Calculated properties

HSE06 gives neutral interstitial copper in RuTlTeO6 [P312] (27-atom cell) a cell spin magnetic moment of 4 μB and a maximum local spin moment of 1.144 μB.